DFT results

According to r²SCAN+U, NiCu3O5 (P-1, no. 2) has a formation energy per atom of -0.79 eV atom⁻¹.
According to r²SCAN+rVV10, MgSc2GeP4 (P21, no. 4) has a calculated direct band gap of 0.58 eV.
At the r²SCAN level, the (10-11) surface of H-phase AlTi2C shows a surface energy σ of 2.26 J/m2.
According to r²SCAN, LaSc3O6 (Ia-3) has a calculated direct band gap of 3.88 eV.
According to r²SCAN, Al3MnY2 (R-3m, no. 166) has a magnetic moment per atom of 0.59 Bohr magnetons per atom.
At the r²SCAN level, CaF2 (Pnma) shows a rigidity modulus of 36 GPa and an E of 95 GPa. When CaF2 (Fm-3m) is measured, the Young's modulus is 114 GPa (single crystal). When CaF2 (fluorite, Fm-3m) is measured, the shear modulus is 42.4 GPa (298 K, isotropic average).
At the r²SCAN+rVV10 level, cadmium tellurite (Pnma, no. 62) shows a mass density of 6.80 g/cc and an E_coh of 3.76 eV atom⁻¹. As measured, CdTeO3 (cubic) has a density of 5.99 g/cm³.
At the r²SCAN+U+rVV10 level, Hg2MnF6 (P21/c) shows a site magnetic moment (max.) of 4.18 μ_B, a volume magnetization μ0M of 0.00 T and an E(lowest non-FM order) − E(FM) of -10 meV per magnetic atom.
At the r²SCAN+rVV10 level, α-MnTe (P63/mmc) shows a mass density of 6.31 g/cc, a signed distance to the hull of all other phases (positive above) of 12 meV/atom and an E_coh of 3.54 eV atom⁻¹. As measured, MnTe (P63/mmc) has a density of 6 g/cm³ (hexagonal, 298 K) and a cohesive energy of 585 kJ/mol (heats of formation).
At the r²SCAN+rVV10 level, VSbF8 (P-1, no. 2) shows a calculated E_gap of 1.53 eV.
At the r²SCAN+rVV10 level, InSc3Se6 (C2/c, no. 15) shows a volume per atom of 24.2 Å³/atom.
At the r²SCAN+rVV10 level, Mg5SiP2 (C2/m) shows a volume per atom of 21.5 Å³/atom.
According to r²SCAN+rVV10, Bi2SnTe5 (C2) has a mass density of 7.16 g/cc, a signed distance to the hull of all other phases (positive above) of 7 meV/atom and an E_coh of 2.87 eV atom⁻¹.
At the r²SCAN+U level, CuCsF2 (Pa-3, no. 205) shows a volume per atom of 24.9 Å³/atom.
According to r²SCAN, Nb2InO6 (C2/m, no. 12) has a K0 of 84 GPa.
According to r²SCAN, Mn3Pd7 (C2/m) has a magnetic moment per atom of 0.00 Bohr magnetons per atom.
At the r²SCAN+U level, Fe9Mg3O16 (I-42d, no. 122) shows a mass density of 4.53 g/cc and a signed distance to the hull of all other phases (positive above) of 37 meV/atom.
At the r²SCAN level, Y6B (Pmma, no. 51) (remark: the magnetic order is undecided) shows a site magnetic moment (max.) of 0.46 μ_B, a volume magnetization μ0M of 0.21 T, a magnitude of the spin polarization at the Fermi level of 4 % and an E(lowest non-FM order) − E(FM) of 0.0 meV per magnetic atom.
According to HSE, CaMg2P2 (P-3m1) has a calculated E_gap of 2.09 eV.
At the GW (G0W0@r²SCAN) level, Rb3AsTeSeS2 (Pnma, no. 62) (start: r²SCAN) shows a calculated E_gap of 3.61 eV.
At the r²SCAN linear response, Monte Carlo level, BaOs2O6 (P-31m) (transition: Néel) shows an antiferromagnetic ordering temperature T_N from linear-response exchange parameters of 396 K.
According to r²SCAN+U, Mn2Y2O5 (I4/mmm, no. 139) has a mass density of 4.25 g/cc and a signed distance to the hull of all other phases (positive above) of 243 meV/atom.
According to r²SCAN, BaNb2Co2As4 (Amm2) (no spin) has a formation energy per atom of -0.58 eV atom⁻¹.
According to r²SCAN+rVV10, TiAg5S4 (Cm, no. 8) has a formation energy per atom of -0.47 eV atom⁻¹.
According to r²SCAN, with a whole hole, CoCuSe2 (P-42m, no. 111) (element: Cu, hole: whole) has a X-ray absorption cross section at the first maximum of the copper K edge in the full-core-hole approximation of 0.032 Mb.
At the r²SCAN level, FeSiAsTe (P1, no. 1) shows a volume per atom of 23.9 Å³/atom.
According to rev-vdW-DF2, SnSiS3 (P21/m) has a volume per atom of 23.4 Å³/atom.
According to r²SCAN+rVV10, NbO(SeO3)F (P21/m) has a calculated direct band gap of 3.67 eV.
At the r²SCAN+U level, Mn3SrO4 (C2/m, no. 12) shows a mass density of 5.31 g/cc and a signed distance to the hull of all other phases (positive above) of 19 meV/atom.
According to r²SCAN+rVV10, ZrSr2Se4 (P21/c, no. 14) has a formation energy per atom of -1.99 eV atom⁻¹.
At the r²SCAN+rVV10 level, the (001) surface of Mn6As2Te3 (Cmme) (remark: may be polar) shows a surface energy σ of 0.61 J/m2.
At the r²SCAN level, aluminum monofluoride (P3, no. 143) shows a volume per atom of 13.3 Å³/atom.